First-principles data

Q: What does DFT (r2SCAN) give for La2Pd5Al3 (Ibam)?
A: The unscreened intraband plasma energy is 3.15 eV, the smallest principal value of unscreened ħω_p is 2.80 eV, the lowest bulk plasmon energy is 12.28 eV, the negative of the ratio of the real to the imaginary part of the permittivity at 633 nm is 0.43, the solar absorptivity of the opaque material is 38 % and the daylight transmission at 10 nm thickness is 31 %.

Task: estimate the DFT (r2SCAN) result for Zn2GeSiN4 (I-4).
Answer: rigidity modulus 115 GPa, Young's modulus 289 GPa, negative ratio of transverse to axial strain 0.26, ρ 5.55 g/cm³, hydrostatic bulk modulus 202 GPa and universal elastic anisotropy index 0.92

Q: What does r²SCAN+rVV10 give for C15H12N2O2 (P-1)?
A: The n(N 2p) per atom summed over filled states is 3.6 and the centroid of the occupied N 2p PDOS (E_VBM = 0) is -4.01 eV.

Task: estimate the DFT (r2SCAN) result for Sr2Al3O6F (P-1).
Answer: ΔE(VB1–VB2) 0.00 eV

Task: estimate the DFT (r2SCAN) result for Sc4MnZn3 (P4/mmm) (remark: metallic, and in good metals electrons carry most of the heat).
Answer: Pugh's ratio B/G 1.68, compressional wave velocity 5.37 km/s, transverse speed of sound 3.09 km/s, mean sound velocity vm 3.43 km/s, Debye temperature (ΘD) 385 K and minimum lattice contribution to the thermal conductivity 0.91 W m-1 K-1

Q: What does DFT (r2SCAN) give for Hf4S (P2/c)?
A: The formation enthalpy is -0.62 eV atom⁻¹.

Q: What does DFT (r2SCAN) give for YScAl (P-62m)?
A: The C_abs/V of a small sphere in water (400–700 nm) is 25 μm²/μm³ and the C_abs/V of a small sphere in water (700–1350 nm) is 5.3 μm²/μm³.

Q: What does DFT (r2SCAN) give for Li3Bi2PuS6 (C2/m)?
A: The magnetization M is 0.00 Bohr magnetons per atom.